Simulation summary

Crystal & Case & Functional & Remark & Mean H-F ICOHP for added H bonded to 1 F [eV] & Mean BO(H–F) by ICOBI, added H bonded to 1 F \\
\hline
GaN(10-10):F,H (one F per top Ga, one H per top N) + 1.0 HF nm⁻² & 0.99 nm² supercell & r2SCAN+rVV10 & from a provisional projection & -9.23 & 0.65 \\